formula	system	theory	remark	quadrupole coupling C_Q of ¹⁷O [MHz]
InGaZnO<sub>4</sub> in the amorphous state	O atom (bonded to 2 In and 1 Zn at 1.92 to 2.11 Å), defect-free, quenched sample 1	HSE06 on r2SCAN geometries	such values missed their lab check; a learned potential made the glass	3.56